First-principles data

1. In8AsP2Sb5 (Cm): N12 mixing energy relative to In$_{8}$P$_{3}$Sb$_{5}$ and In$_{8}$As$_{3}$Sb$_{5}$ in the Cm structure 0.239 meV atom⁻¹
2. In$_{8}$As$_{2}$PSb$_{5}$ (Cm, monoclinic): HSEsol (remark: doubtful: it includes the strain energy of another functional's geometry) mixing energy relative to In$_{8}$P$_{3}$Sb$_{5}$ and In$_{8}$As$_{3}$Sb$_{5}$ in the Cm structure 0.421 meV atom⁻¹